DFT results

crystal; system; functional; electron affinity [eV]; experiment
wurtzite-derived MgGeN2; (100) surface, 10.9 Å thin film; DFT-LDA; 3.69; -
anatase (TiO2); (110) surface, 8.0 Å thin film; PBE+U; 3.72; TiO2 (anatase, I41/amd): electron affinity 3.9 eV